crystal, space group, system, method, remark, result
hexagonal Ta4SnC2P, P-6m2, -, PET-MAD-S 1.6 (machine-learned potential), without LO-TO splitting, highest zone-center phonon 567 cm⁻¹
rhombohedral Zn2HfGeO6, R3, -, DFT-HSE06, -, volume 10.7 Å³ per atom
orthorhombic Rh2Si, Pnma, "(100) surface plane, 8.0 Å film", DFT-r2SCAN, -, mean distance to the nearest neighbour 2.419 Å; distance between the film's outermost nuclei 7.475 Å; shortest distance between two atoms 2.396 Å
rhombohedral InAl2B2As5, R3m, "tin substituting for arsenic (site 3 of 5), 1 in 15", DFT-r2SCAN, -, computed gap between filled and empty levels 0.000 eV
tetragonal Zr2VSi2, P4/mbm, -, MACE-MPA-0 (machine-learned potential), without LO-TO splitting, highest zone-center phonon 388 cm⁻¹
orthorhombic CoPd2Ni5, Immm, "(001) surface plane, 22.5 Å film", r²SCAN+rVV10, -, work function 4.59 eV
tetragonal CrAg3S4, I-42m, "neutral chromium vacancy, 32-atom cell", TASK, -, density of states within about 0.4 eV of the Fermi level 0.552 states/eV per atom; spin polarisation near the Fermi level 24.35 %; largest spin moment on one atom 2.121 μB
monoclinic Mo3Al8, C2/m, -, PET-MAD-S 1.6 (machine-learned potential), -, formation energy -0.37 eV per atom
zinc-blende MgSe, F-43m, "Ge substituting for Mg, 1 in 27", rev-vdW-DF2, doubtful: it includes the strain energy of another functional's geometry, substitution energy 2.82 eV
tetragonal SrInBi2, P4/mmm, "neutral indium vacancy, 32-atom cell", DFT-r2SCAN, -, density of states within about 0.4 eV of the Fermi level 0.455 states/eV per atom
triclinic ordered Cd0.8Hg0.2S0.4Se0.6, P1, "chlorine substituting for sulfur (next to 4 Cd), 1 in 6", DFT-r2SCAN, -, lattice constant a 4.316 Å; lattice constant b 6.065 Å; lattice constant c 11.37 Å; mean distance from the doped site to its 4 nearest neighbours 2.821 Å; change in volume per atom 2.221 %
ZrSn4S7Se3, P3m1, "As substituting for Se (site 1 of 3), 1 in 9", DD-r²SCANH, -, computed gap between filled and empty levels 0.000 eV
tetragonal Sc3Ru2Ni, P4/mmm, "manganese substituting for nickel, 1 in 4", DFT-r2SCAN, -, density of states within about 0.4 eV of the Fermi level 0.470 states/eV per atom; spin polarisation near the Fermi level -4.77 %; net spin moment of the cell 3.592 μB; largest spin moment on one atom 3.892 μB
monoclinic Ni2AlSi2Ge, P21, -, MS1, doubtful: it includes the strain energy of another functional's geometry, energy of mixing from Ni2AlGe3 and Ni2AlSi3 in the C2221 structure 12.02 meV/atom
NaAlP2Se6, C2, "sheet, 1 layer", MACE-MPA-0+D3(BJ) (machine-learned potential), -, cleavage energy 0.28 J/m²
monoclinic RbAgInCl6, C2, "neutral indium self-interstitial, 27-atom cell, from the pure elements", DFT-PBEsol, -, formation energy -3.98 eV
triclinic Pd5Al2, P-1, "neutral palladium antisite on the aluminum site, 28-atom cell, Al-rich", MACE-MPA-0 (machine-learned potential), -, formation energy 3.10 eV
monoclinic CaPb2Br6, C2/m, "ultrathin sheet, 2 layers", sX-LDA, -, ionization energy 7.62 eV
rhombohedral SrSnS3, R-3, -, DFT-PBEsol, -, lowest optical phonon at the zone centre (negative if imaginary) 76.33 cm⁻¹
tetragonal CaAu2Si2, I4/mmm, "(100) surface plane, 12.9 Å film", DFT-r2SCAN, -, surface energy 0.98 J/m²
rutile vanadium dioxide, -, "rhodium substituting for vanadium, 1 in 8", DFT-HSE06, doubtful: it includes the strain energy of another functional's geometry, substitution energy 5.21 eV
cubic MgSc3S, Pm-3m, -, DFT-PBEsol, -, bulk modulus 73 GPa
2H-VSe2, P63/mmc, "neutral Se interstitial, 24-atom cell", HSE06+D3(BJ), "doubtful: the moment doesn't fit the electron count, so bands are partly filled on this k-mesh", computed gap between filled and empty levels 0.000 eV; net spin moment of the cell 5.501 μB; largest spin moment on one atom 1.209 μB
Cu2CdSnTe4, I-42m, "Se substituting for Cd, 1 in 4", DFT-HSE06, -, substitution energy 2.43 eV